DFT results

When the (0001) surface of α-quartz SiO2 (space group P3221) (10.9 Å film) is calculated with SevenNet-l3i5 (machine-learned potential), the surface energy is 2.19 J/m2. Experiment gives SiO2 (quartz, P3121) a mean surface energy of 0.78 J/m² (powder). When the (101) surface of In (space group I4/mmm) (16.6 Å film) is calculated with DFT-PBE, the surface energy is 0.30 J/m2. Experiment gives In (I4/mmm) a mean surface energy of 0.63 J/m² (generally measured just below melting point). We ran DFT-r2SCAN on the (0001) surface of WMo2 (space group P-3m1) (10.9 Å film) and found that its surface energy is 3.25 J/m2. We ran PET-OMAD-S (machine-learned potential) on the (110) surface of PtAgCu2 (space group Pmm2) (4.4 Å film) and found that its surface energy is 1.42 J/m2. We ran DFT-PBEsol on orthorhombic ordered W0.4Mo0.6(010) (space group Fmmm) (d_slab = 8.9 Å) and found that its surface energy is 3.30 J/m2. When orthorhombic Mg6SiGe2(001) (space group Immm) (d_slab = 6.7 Å) is calculated with PET-OMAD-S (machine-learned potential), the surface energy is 0.86 J/m2. When a (001) slab of ullmannite (NiSbS) (d_slab = 8.9 Å) is calculated with DFT-PBE, the surface energy is 0.43 J/m2. We ran PET-OMAD-S (machine-learned potential) on the (110) surface of B20 PtAl (space group P213) (3.4 Å film) and found that its surface energy is 1.76 J/m2. We ran DFT-PBE on tetragonal TaAs(100) (space group I41md) (d_slab = 3.5 Å) and found that its surface energy is 1.61 J/m2. When hexagonal CoCu(11-20) (space group P-6m2) (d_slab = 5.0 Å) is calculated with DFT-PBE, the surface energy is 1.92 J/m2. We ran CHGNet 0.3.0 (machine-learned potential) on tetragonal TaTe4(110) (space group P4/mcc) (d_slab = 13.8 Å) and found that its surface energy is 0.01 J/m2. We ran DFT (LDA) on the (110) surface of GeSiO4 (space group I41md) (8.6 Å film) (remark: doubtful: it includes the strain energy of another functional's geometry) and found that its surface energy is 1.45 J/m2. We ran rev-vdW-DF2 on γ-TaNO(001) (d_slab = 19.2 Å) (remark: doubtful: it includes the strain energy of another functional's geometry) and found that its surface energy is 1.41 J/m2. We ran PET-OMat-S (machine-learned potential) on the (100) surface of orthorhombic PtSi (space group Pnma) (8.4 Å film) and found that its surface energy is 1.32 J/m2. When monoclinic ordered Mg0.5Zn0.5O(010) (space group Cm) (d_slab = 8.3 Å) is calculated with DFT-PBE, the surface energy is 1.12 J/m2. When orthorhombic LaSO(110) (space group Cmce) (d_slab = 8.0 Å) is calculated with DFT-PBE (remark: doubtful: it includes the strain energy of another functional's geometry), the surface energy is 0.90 J/m2.